Simulation summary

Sn(NH2)2F2 [C2/m] (at 300 K) was studied in r²SCAN+rVV10, where its frequency below which heat is carried (90%) equals 359 cm-1.
Cs₂HgMnCl₆ [Fm-3m] was studied in r²SCAN + spin-orbit coupling, where its magnetic anisotropy constant equals 0.00 MJ/m³ and its magnetic anisotropy energy equals 0.0001 meV per magnetic atom.
CsMnRu₂O₈ [P-1] was studied in r²SCAN shifted to the HSE06 gap, where its direct absorption at 589 nm equals 24 per μm.
Within r²SCAN with HSE06 band edges, Co on W's site in La6WO12 [R-3] is found to have a unpaired electrons (charge 0) of 3.
Ca4AgZn [P4/mmm] was studied in r²SCAN, where its states at the Fermi level per eV per atom of its element (Ca 3d) equals 0.53, its states at the Fermi level per eV per atom of its element (Ag 4d) equals 0.025 and its states at the Fermi level per eV per atom of its element (Zn 3d) equals 0.006.
The 197Au Mössbauer spectrum of SrPtAuSn₂ [P4/nmm] was studied in r²SCAN, where its quadrupole splitting (Au) equals -0.49 mm/s, its field gradient Vzz (Au) equals -4.59 ×10²¹ V/m² and its field gradient's asymmetry (Au) equals 0.00.
FeAgZn6 [P4/mmm] was studied in r²SCAN + spin-orbit coupling, where its orbital moments (spins along c, Fe) equals 0.058 μB and its orbital moments (spins along a, Fe) equals 0.058 μB.
TiCrAs [P-62m] was studied in r²SCAN + spin-orbit coupling, where its orbital moments (spins along c, Cr) equals -0.009 μB and its orbital moments (spins along a, Cr) equals -0.003 μB.
A Tiᵢ center in PbTi₃O₇ [P2₁/m] (in the growth that favours it most) was studied in r²SCAN with HSE06 band edges (remark: further charges may be stable), where its formation energy with Fermi level at valence band top (charge +2) equals -1.27 eV.
Hg₂Sb₃Cl [C2/c] was studied in r²SCAN+rVV10, where its field gradient Vzz (Hg) equals -54.2 ×10²¹ V/m², its field gradient's asymmetry (Hg) equals 0.27, its quadrupole coupling size (Hg) equals 507 MHz and its highest NQR line (Hg) equals 257 MHz.
Zr3Ni2IrAl3 [P-62m] was studied in r²SCAN, where its field gradient Vzz (Ir) equals 15.2 ×10²¹ V/m², its field gradient's asymmetry (Ir) equals 0.00, its quadrupole coupling size (Ir) equals 300 MHz and its highest NQR line (Ir) equals 150 MHz.
Within r²SCAN+rVV10, a statistically disordered mixed crystal of Sn₀.₉₃₈Rh₀.₀₆₂S [Pnma] (remark: The cell didn't keep the structure that is given, since its layers have bonded to each other (one Rh-S contact between them has closed from 3.23 to 2.38 Å), so its values are those of a distorted form) is found to have a formation energy of -0.48 eV/atom.